According to r²SCAN, Pt3IrS8 (P2/m) has a net magnetic moment of 0.00 μB/atom. According to r²SCAN, Co2AlGe2 (P-3m1) has a net magnetic moment of 0.00 μB/atom. At the r²SCAN level, Cu2AuVSe4 (P-42m) shows a net magnetic moment of 0.00 μB/atom. According to r2SCAN+rVV10, AlIrSe3 (R3m) has a net magnetic moment of 0.00 μB/atom. At the HSE level, Be2Ga4Sn2SiO14 (P1) shows a net magnetic moment of 0.00 μB/atom. According to r²SCAN, Ca5Tm10H4O10F16 (P-3m1) (remark: 4f moments left out) has a net magnetic moment of 0.00 μB/atom. At the r2SCANh level, Li2HfMoO6 (R3) shows a net magnetic moment of 0.00 μB/atom. At the r2SCAN+rVV10 level, In4AsP3 (P-43m) shows a net magnetic moment of 0.00 μB/atom. At the r²SCAN level, SrS2O6 (R-3m) shows a net magnetic moment of 0.00 μB/atom. At the r2SCAN+rVV10 level, Be3SiAs2Te2 (P-4m2) shows a net magnetic moment of 0.00 μB/atom. At the r2SCAN+rVV10 level, La3Al (Pm-3m) shows a net magnetic moment of 0.00 μB/atom. According to r²SCAN, Mn5Pt7 (Pmmm) (remark: the magnetic order is undecided) has a net magnetic moment of 0.00 μB/atom. At the vdW-DF3-opt2 level, Ac2OTe4 (Amm2) shows a net magnetic moment of 0.00 μB/atom. At the r²SCAN level, L21 ScAg2In shows a net magnetic moment of 0.00 μB/atom. At the r²SCAN level, Li2Mn(CO3)F2 (Pbam) shows a net magnetic moment of 0.00 μB/atom. According to r²SCAN, BeZnC (F-43m) has a net magnetic moment of 0.00 μB/atom. According to r²SCAN, Zr3NiO (Cmcm) has a net magnetic moment of 0.00 μB/atom. According to r²SCAN, Ba9La2Ti12O36 (Cm) has a net magnetic moment of 0.00 μB/atom. According to r²SCAN, Li2PtH4 (I4/mmm) has a net magnetic moment of 0.00 μB/atom. At the r2SCAN+U level, PbBiNiVO6 (R3) shows a net magnetic moment of 0.00 μB/atom. According to r²SCAN, LiBe11NbO13 (P3m1) has a net magnetic moment of 0.00 μB/atom. At the r2SCANh level, In6RuSi2O8 (Fm-3m) shows a net magnetic moment of 0.00 μB/atom. At the r²SCAN level, W3Ni3B2 (P-62m) shows a net magnetic moment of 0.00 μB/atom. At the r²SCAN level, RbKHfTaON3 (R3m) shows a net magnetic moment of 0.00 μB/atom.